First-principles data

Calculations on ScNiAl₂ (space group Cmcm, #63) with r²SCAN yield a net magnetization of 0.00 Bohr magnetons per atom. With r²SCAN, we obtain for the (011) surface of Ni₂CrS₄ (space group Imma, #74) a surface energy γ of 0.77 J/m². With r²SCAN+U, we obtain for Mg₄CdFe₃P₁₆O₄₈ (space group P-1, #2) a calculated band gap including spin-orbit coupling of 3.64 eV. With r²SCAN+rVV10, we obtain for LiIn₅S₈ (space group F-43m, #216) a net magnetization of 0.00 Bohr magnetons per atom. With r²SCAN, we obtain for Hf3V2Ge3 (space group P63/mcm) an elongation of the equilibrium morphology of 1.01, a flatness of the equilibrium crystal shape of 1, a Wulff area ratio A_{hkl}/A_total for the dominant form of 45.4 %, a mean surface energy of the equilibrium morphology of 1.97 J/m², a nanoparticle formation energy (size 5 nm) of -0.432 eV/atom and a sphericity of the Wulff shape of 0.95. Calculations on Sr24HfGe7O40 (space group Imm2) with r²SCANh yield a net magnetization of 0.00 Bohr magnetons per atom. Calculations on Ag2Zn(CO3)2 (space group R-3) with r²SCAN yield an incompressibility of 99 GPa. Calculations on NaMo₃Se₃ (space group P6₃/m, #176) with r²SCAN+rVV10 yield a net magnetization of 0.00 Bohr magnetons per atom. Calculations on a Ge atom occupying a P lattice site in tetragonal cadmium diphosphide with the study of a defect (r²SCAN, against HSE06's band edges) yield a ΔHf of the defect at EF = E_VBM + Eg/2 in its most favorable growth limit of 0.75 eV. Calculations on laihunite (Fe₃Si₂O₈) with HSE yield a largest atomic magnetic moment of 4.02 μ_B, a Js of 0.00 T and an energy by which FM order is favored over the best competing order of -65 meV per magnetic atom. Calculations on Y₄InN₃ (space group P6₃/mmc, #194) with r²SCAN yield a V/N of 17.9 Å3/atom. Calculations on Y₃ZrO (space group Pm-3m, #221) with r²SCAN+rVV10 yield a net magnetization of 0.00 Bohr magnetons per atom. Calculations on La3SiN (space group Pnma) (compare: mixture) with GGA-PBEsol yield an Eg (PBEsol) of 0.00 eV. Calculations on a N atom occupying an O lattice site in LuCuW₂O₈ (space group P2/c, #13) with r²SCAN, against HSE06's band edges yield a distance of the deepest charge transition level from the closer band edge of 0.25 eV and an acceptor transition level of the dopant relative to the valence-band maximum of 0.25 eV. Calculations on GdOF (space group R-3m) with r²SCAN yield an incompressibility of 140 GPa. With HSE, we obtain for Cu3VTe3Se (space group R3m) a ΔEf of -0.42 eV/atom.